DFT results

With HSE06-D3(BJ)//r2SCAN+rVV10, we obtain for the reaction O-GaMe2* + H2O → O-GaMe(OH)* + CH4 (co-reactant's ligand exchange; following O-H* + GaMe3 → O-GaMe2* + CH4; the grafted Ga is bonded to one O and one OH of the surface) on α-cristobalite SiO2(101) with 4.9 Q3 silanols (single Si-OH) per nm² (A = 1.63 nm² per surface cell) (remark: not checked against measurements) an E_ads before reaction (negative = bound) of -0.90 eV, a ΔE_rxn from the separated reactants to the separated products of -0.58 eV, an energy change from the separated reactants to the separated products, at the energetically preferred site found of -1.08 eV, a pre-desorption reaction energy, from separated reactants to adsorbed products of -0.75 eV and an energy required to desorb the gaseous product of 0.17 eV.
With HSE06-D3(BJ)//r2SCAN+rVV10, we obtain for the reaction SiCl4(g) → SiCl3* + Cl* (dissociative adsorption; the two halves go to the two atoms of one dimer) at whichever two nearby dimer atoms give the lowest path (bare Si and bare Si) on clean silicon (001) surface with a 2×1 reconstruction (A = 2.36 nm² per surface cell) (remark: not checked against measurements) an E_ads before reaction (negative = bound) of -0.61 eV and a reaction energy from separated reactants to product of -2.80 eV.